Computed values

## Co4Ni6CuRu (I4/mmm)
DFT (r2SCAN) results
remark: doubtful: it includes the strain energy of another functional's geometry
heat of formation: 0.06 eV per atom

## Li2YO6I (R-3)
DFT (LDA) results
remark: doubtful
directionally averaged hole effective mass (harmonic mean): 2.773 m_0

## K2CdCl4 (C2/m), (100) surface, 17.2 Å film
DFT (LDA) results
IP: 6.31 eV

## AuSb4Te7 (P-3m1), Bi_Sb center (site 2 of 2), 1 in 12
HSE06+D3(BJ) results
N(E) within ~0.4 eV of E_F: 0.264 states/eV per atom

## Rb2AgCoCl6 (Fm-3m), S_Cl center, 1 in 24
MS1 results
remark: doubtful: the run may have ended in a false, metastable or unconverged electronic or spin state
calculated ε(lowest unoccupied) − ε(highest occupied): 0.000 eV

## Ta4VC5 (I4/mmm), P_C center (next to 6 Ta), 1 in 25
hybrid DFT (HSE06) results
remark: doubtful: it includes the strain energy of another functional's geometry
ΔE_sub: 2.10 eV

## Fe2Co2PtNi (P-3m1), (10-10) surface, 7.0 Å film
HSEsol results
remark: doubtful: it includes the strain energy of another functional's geometry
E_surf: 2.78 J/m^2

## Nb4MoCN4 (P3m1), Va_Mo^0 center, 40-atom cell
hybrid DFT (HSE06) results
N(E) within ~0.4 eV of E_F: 0.217 states/eV per atom

## Y6UO12 (R-3), N_O center (4-fold site), 1 in 24
OFR2 results
remark: doubtful: it includes the strain energy of another functional's geometry
ΔE_sub: 5.35 eV

## NbIn (I4/mmm), Tl substituting for In, 1 in 12
DFT (r2SCAN) results
ΔE_sub: 0.52 eV

## Rh3Al (I4/mmm), Ge substituting for Al, 1 in 8
hybrid DFT (HSE06) results
ΔE_sub: 0.91 eV

## Hf2ZrTi5N8 (R3m)
DFT (PBEsol) results
N(E) within ~0.4 eV of E_F: 0.378 states/eV per atom

## CdSnAsSb (Cm)
DFT (LDA) results
volume: 30.5 A^3/atom

## GeSi2 (Pmna), B_Si center (next to 4 Si), 1 in 16
SOGGA results
ΔE_sub: 0.63 eV

## wolframite NiWO4, Pd_Ni center, 25% Pd
DFT (PBEsol) results
remark: not the ground state
calculated ε(lowest unoccupied) − ε(highest occupied): 0.063 eV

## CrPO4F (C2/c), Cr_P^0 center, 28-atom cell
DFT (r2SCAN) results
total spin moment per cell: 9 μB
maximum spin magnetic moment on a single atom: 2.022 μB